With PBEsol, we obtain for Lu2SSe2 (Immm) (remark: without LO-TO splitting) a top zone-centre optical mode of 275 cm-1.
Calculations on HfTaAl (Ima2) with rev-vdW-DF2 (remark: doubtful: it includes the strain energy of another functional's geometry) yield a formation energy of -0.21 eV per atom.
Calculations on Cs2Sr2PBi (P4mm) with SevenNet-l3i5 (machine-learned potential) (remark: without LO-TO splitting) yield a top zone-centre optical mode of 186 cm-1.
Calculations on CaAg3Ga2 (Cmmm) (+2% biaxial strain in the (001) plane) with HISS yield an average volume per atom of 20.5 Å³/atom.
Calculations on Eu4Sb2O (I4/mmm) with PBEsol yield a spin polarization near the Fermi level of 98.47 % and a maximum local spin moment of 6.728 Bohr magnetons.
Calculations on Ga3AlN2As2 (P3m1) with r2SCAN+rVV10 (remark: doubtful: it includes the strain energy of another functional's geometry) yield a formation energy of -0.34 eV per atom.
Calculations on β-HfNBr (R-3m) with HSE06+D3(BJ) yield a calculated lowest direct bandgap of 3.508 eV.
Calculations on Ta2TiMo9 (Immm) with vdW-DF-C09 (remark: doubtful: it includes the strain energy of another functional's geometry) yield a formation energy of -0.14 eV per atom.
With mBEEF, we obtain for HfSc3Ta4Ga4 (I4mm) (-3% uniaxial strain along [100]) an average DOS within approximately ±0.4 eV of the Fermi level of 0.729 states/eV per atom.
With r2SCAN+SOC, we obtain for K2Al2Po3Te (Fmm2) a formation energy of -0.71 eV per atom.
Calculations on LaYO3 (P-6m2) with PET-MAD-S 1.6 (machine-learned potential) yield an average volume per atom of 20.6 Å³/atom.
With r2SCAN, we obtain for LaNiBi (F-43m) (+1.2% shear strain between [001] and [110]) an E(ε) − E(0) of 0.300 meV atom⁻¹ and a shear stress of 0.320 GPa.
With PBEsol, we obtain for CdHg2Zn3S6 (P3m1) an elastic-constant Debye temperature TD of 238.2 K.
Calculations on Ti6TaSiC4 (P-6m2) with vdW-DF2 yield a calculated electronic band gap of 0.00 eV.
With PBEsol, we obtain for CoPdCu2N (P4/mmm) (-3% biaxial strain in the (001) plane) (remark: doubtful) an average DOS within approximately ±0.2 eV of the Fermi level of 0.678 states/eV per atom and an E(ε) − E(0) of 22.05 meV atom⁻¹.
Calculations on Hf2Zr2O (P-3m1) with HSEsol yield a lowest Γ-point phonon frequency excluding acoustic modes (imaginary reported as negative) of 67.04 cm-1.
With LDA, we obtain for MgCd2ZnSe4 (Cm) an average volume per atom of 25.7 Å³/atom.
Calculations on Nb2PdSi2 (Immm) (+0.75% uniaxial strain along [100]) with r2SCAN yield an average DOS within approximately ±0.2 eV of the Fermi level of 0.303 states/eV per atom, an E(ε) − E(0) of 0.592 meV atom⁻¹ and a longitudinal stress in uniaxial tension (+) or compression (−) of 1.739 GPa.
With r2SCAN, we obtain for CaMoSe4 (I4_1/a) (on the lattice of SrMoSe4) (remark: without LO-TO splitting) a top zone-centre optical mode of 338 cm-1.
With PBEsol, we obtain for Hg5S2Te3 (I-4m2) a C44 of 18.47 GPa, a Poisson's ratio (Voigt–Reuss–Hill average) of 0.371, a longitudinal wave speed cL in a polycrystal of 2.895 km s⁻¹, a vt (polycrystal) of 1.312 km s⁻¹ and an elastic-constant Debye temperature TD of 140.8 K.
With PET-OMAD-S (machine-learned potential), we obtain for SrPd2SiAs (I4mm) a lowest Γ-point phonon frequency excluding acoustic modes (imaginary reported as negative) of 90.66 cm-1.
With MACE-MPA-0 (machine-learned potential), we obtain for anti-ThCr2Si2-type Gd2BiO2 (-0.5% uniaxial strain along [001]) an E(ε) − E(0) of 0.118 meV atom⁻¹ and a longitudinal stress in uniaxial tension (+) or compression (−) of -0.355 GPa.
With EV93, we obtain for Ni2AgCuIn2 (P3m1) (-2% biaxial strain in the (11-20) plane) an average DOS within approximately ±0.2 eV of the Fermi level of 0.469 states/eV per atom.
Calculations on ordered SrAg3Al1.5Ga0.5 (P-6m2) with PBEsol yield an average volume per atom of 20.1 Å³/atom.